With r2SCAN meta-GGA, we obtain for ordered Ba<sub>2</sub>Mg<sub>0.5</sub>Zn<sub>0.5</sub> in P4/mmm a hydrostatic bulk modulus of 13.1 GPa.

With r2SCAN+U, we obtain for MnPtGeO6 in P-31c a hydrostatic bulk modulus of 180 GPa.

With r2SCAN meta-GGA, we obtain for tetragonal Mn2NiGa in I-4m2 a hydrostatic bulk modulus of 58.2 GPa.

Calculations on Mn<sub>3</sub>Cr<sub>3</sub>B<sub>8</sub> in Pmm2 with r2SCAN meta-GGA yield a hydrostatic bulk modulus of 236 GPa and a universal anisotropy index of 0.10.

Calculations on Mn<sub>3</sub>CrP<sub>4</sub> in Pm with r2SCAN meta-GGA yield a hydrostatic bulk modulus of 20.9 GPa.

Calculations on ordered Hf<sub>0.25</sub>Ti<sub>0.75</sub>Mn in P4/mmm with r2SCAN meta-GGA yield a hydrostatic bulk modulus of 84.8 GPa.

Calculations on IrCoMn<sub>6</sub> in Cmmm with r2SCAN meta-GGA yield a hydrostatic bulk modulus of 83.6 GPa.